Simulation summary

Task: estimate the PBE result for RhCo [P6̄m2] ((0001) biaxial strain, ε = -1%).
Answer: perpendicular strain ε⊥ along the (0001) normal 0.632 %